Simulation summary

Calculations on NiZn8 (No. 139) with PBEsol+DMFT yield a largest lasting moment of a d shell in the paramagnet of 0.034 μB, a largest instantaneous moment of a d shell of 0.875 μB and a mass enhancement of the quasiparticles of 1.054.

With PBEsol+DMFT, we obtain for LaCoAl4Ge2 (No. 166) a largest lasting moment of a d shell in the paramagnet of 0.101 μB, a largest instantaneous moment of a d shell of 1.290 μB and a mass enhancement of the quasiparticles of 1.111.

With PBEsol+DMFT, we obtain for Ta5Nb2 (No. 166) a largest lasting moment of a d shell in the paramagnet of 0.119 μB, a largest instantaneous moment of a d shell of 1.734 μB and a mass enhancement of the quasiparticles of 1.034.

With PBEsol+DMFT, we obtain for Ta4WTi (P4/mmm) a largest lasting moment of a d shell in the paramagnet of 0.321 μB, a largest instantaneous moment of a d shell of 1.640 μB and a mass enhancement of the quasiparticles of 1.075.